LaC (lanthanum carbide) (I4/mmm) was studied in DFT-r2SCAN, where its crystallographic density D<sub>x</sub> equals 6.12 g cm⁻³, its E<sub>coh</sub> per atom equals 5.53 eV atom⁻¹ and its DOS at the Fermi level equals 0.671 per eV per atom.
LuCrB<sub>4</sub> (lutetium chromium boride) (Cmmm) (nonmagnetic calculation) was studied in DFT-r2SCAN, where its crystallographic density D<sub>x</sub> equals 8.04 g cm⁻³, its E<sub>coh</sub> per atom equals 6.12 eV atom⁻¹ and its DOS at the Fermi level equals 0.059 per eV per atom.
BIO<sub>2</sub>F<sub>2</sub> (Cc) was studied in r2SCAN+D4, where its crystallographic density D<sub>x</sub> equals 4.12 g cm⁻³ and its energy relative to the most stable decomposition products equals 38 meV per atom.
In the lab, PbZrO3 (Pbam) shows a density of 8.3 g/cm³. Within DFT-r2SCAN, lead(II) zirconate (Amm2) is found to have a crystallographic density D<sub>x</sub> of 7.84 g cm⁻³, an energy relative to the most stable decomposition products of 41 meV per atom and an E<sub>coh</sub> per atom of 6.11 eV atom⁻¹.
Rb2Po2O5 (Pba2) was studied in DFT-r2SCAN, where its crystallographic density D<sub>x</sub> equals 6.44 g cm⁻³ and its E<sub>coh</sub> per atom equals 3.58 eV atom⁻¹.
In the lab, CdIn2Se4 (P-42m) shows a density of 5.54 g/cm³ (tetragonal pseudocubic). CdIn2Se4 (P-42m) was studied in r2SCAN+rVV10, where its crystallographic density D<sub>x</sub> equals 5.46 g cm⁻³, its energy relative to the most stable decomposition products equals -21 meV per atom and its E<sub>coh</sub> per atom equals 3.20 eV atom⁻¹.
intermetallic BaIn<sub>2</sub>Pb<sub>2</sub> (I4/mmm) was studied in DFT-PBEsol, where its crystallographic density D<sub>x</sub> equals 7.91 g cm⁻³ and its DOS at the Fermi level equals 0.39 per eV per atom.
Within r2SCAN+rVV10, SrPuCl<sub>4</sub> (strontium plutonium chloride) (C2/c) is found to have a crystallographic density D<sub>x</sub> of 4.92 g cm⁻³, an energy relative to the most stable decomposition products of -6 meV per atom and an E<sub>coh</sub> per atom of 4.46 eV atom⁻¹.
Within DFT-r2SCAN, rocksalt lutetium monoselenide (Fm-3m) is found to have a crystallographic density D<sub>x</sub> of 9.57 g cm⁻³, an energy relative to the most stable decomposition products of 47 meV per atom, an E<sub>coh</sub> per atom of 5.19 eV atom⁻¹ and a DOS at the Fermi level of 0.46 per eV per atom.
Experimentally, BaWO4 (I41/a) has a density of 6.35 g/cm³ (tetragonal). Within DFT-r2SCAN, scheelite-type BaWO4 (I41/a) is found to have a crystallographic density D<sub>x</sub> of 6.33 g cm⁻³, an energy relative to the most stable decomposition products of -91 meV per atom and an E<sub>coh</sub> per atom of 6.44 eV atom⁻¹.
In experiments on TlAlF4 (tetragonal, P4/mmm), the density is 6.09 g/cm³. TlAlF4 (I4/mcm) was studied in DFT-r2SCAN, where its crystallographic density D<sub>x</sub> equals 6.19 g cm⁻³, its energy relative to the most stable decomposition products equals -20 meV per atom and its E<sub>coh</sub> per atom equals 4.79 eV atom⁻¹.
CdZnSi<sub>2</sub>As<sub>4</sub> (I-4) was studied in r2SCAN+rVV10, where its crystallographic density D<sub>x</sub> equals 4.94 g cm⁻³, its energy relative to the most stable decomposition products equals 11 meV per atom and its E<sub>coh</sub> per atom equals 3.33 eV atom⁻¹.
Within DFT-r2SCAN, MgZr<sub>3</sub>N<sub>4</sub> (magnesium zirconium nitride) (Pm-3m) is found to have a crystallographic density D<sub>x</sub> of 6.29 g cm⁻³, an energy relative to the most stable decomposition products of -18 meV per atom, an E<sub>coh</sub> per atom of 6.55 eV atom⁻¹ and a DOS at the Fermi level of 0.16 per eV per atom.
When Na0.5K0.5NbO3 (alloy, Amm2) is measured, the density is 4.46 g/cm³ (ceramic, hot pressed, 98.9% dense). NKN (R3) was studied in DFT-PBEsol, where its crystallographic density D<sub>x</sub> equals 4.54 g cm⁻³.
In experiments on NH4BF4 (phase not stated), the density is 1.871 g/cm³ (288 K, orthorhombic). NH<sub>4</sub>BF<sub>4</sub> (F-43m) was studied in r2SCAN+rVV10, where its crystallographic density D<sub>x</sub> equals 1.49 g cm⁻³, its energy relative to the most stable decomposition products equals 90 meV per atom and its E<sub>coh</sub> per atom equals 4.22 eV atom⁻¹.
NaPdTe (sodium palladium telluride) (F-43m) was studied in DFT-r2SCAN, where its crystallographic density D<sub>x</sub> equals 6.35 g cm⁻³, its energy relative to the most stable decomposition products equals 168 meV per atom, its E<sub>coh</sub> per atom equals 3.05 eV atom⁻¹ and its DOS at the Fermi level equals 0.64 per eV per atom.